First-principles data

With B3LYP-D4/C-PCM with no outer waters, we obtain for the [Cu(OH)(H2O)5]2+ cation in aqueous media (octahedrally coordinated, triplet spin state) (remark: a ligand is largely a radical, so the oxidation state is only formal) a shortest bond length from Cu to water of 2.013 Å, a longest bond length from Cu to water of 2.285 Å and a bond length from Cu to hydroxide of 2.413 Å.